Simulation summary

clean GaAs(110), surface As atom (bonded to 2 Ga, and to O of the adsorbate; 0.2 Å above the adsorbate-free surface's top heavy atom) beside intact adsorbed RuO4, coverage 0.74 per nm²; PBEsol ΔSCF on r²SCAN+rVV10 geometries (remark: its lab check passed, but had no case like this; partly dissociated, with a bond stretched by over 18%; a bond of the surface opens); ΔE_B(As 3d5/2) relative to the substrate line 0.43 eV